1. orthorhombic intermetallic Y3ScIn in Cmcm: DFT-r2SCAN E_form -0.22 eV/atom
2. monoclinic La3Y4S8 (lanthanum yttrium sulfide) in C2/m: DFT-r2SCAN E_form -2.36 eV/atom
3. orthorhombic Cu3SiS4 in Pmn21: DFT-r2SCAN E_form -0.53 eV/atom
4. K2Bi(CO3)(PO4) in P21/m: DFT-r2SCAN E_form -2.01 eV/atom